Compound  Symmetry  Case  Functional  Remark  Result
PtNiSi2 (010) surface  Pmc21  t_film = 5.9 Å  PET-OMat-S (machine-learned potential)  -  surface formation energy 1.83 J m-2
Cd3ZnS2Se2  Pm  point defect In_Cd (site 3 of 3), 1 in every 12 substituted  WC  doubtful: it includes the strain energy of another functional's geometry  substitution energy 0.77 eV
Ti2TaPd3Ge3  Amm2  -  DFT-r2SCAN  -  lattice parameter a 3.764 Å; b-axis length 11.34 Å; lattice constant c 6.591 Å; D_calc 9.606 g/cm^3; ⟨d_NN⟩ 2.552 Å; mean interatomic distance between germanium and its 9 nearest neighbouring atoms 2.629 Å
MgHg3S2O2  P3m1  -  DFT-PBEsol  -  D_calc 7.569 g/cm^3; ⟨d_NN⟩ 2.285 Å; lattice parameter a 3.755 Å; lattice constant c 12.98 Å; average O nearest-neighbor distance 2.201 Å; average S nearest-neighbor distance 2.479 Å
Ca2N  R-3m  (11-20) surface, 3.6 Å film  DFT-PBE  -  surface formation energy 0.60 J m-2
SnO2  -  (100)-oriented film, with a thickness of about 11 Å  DFT-r2SCAN  -  IP 7.57 eV
In2SeS  P3m1  sheet, 1 layer  PBE+D3(BJ)  doubtful  IP 6.31 eV
HfZrS2Se2  C2  -  DFT-PBEsol  doubtful  m_h* (harmonic average over directions) 1.668 m_e